DFT results

α-cristobalite SiO2(101) with a single-silanol density of 4.9 nm⁻², band of the Si-O stretch of OH bonded to Si (mixed with the motion of the slab's own bonds; the lower in wavenumber of 2 such; one mode per cell) at the reacting site after the step O-H* + SiH3(NiPr2) → O-SiH3* + HNiPr2, 1.6 nm² surface cell | r2SCAN+rVV10 (remark: not checked against measurements; the product may have lower forms) | IR intensity per cell with the field normal to the surface: 38 km/mol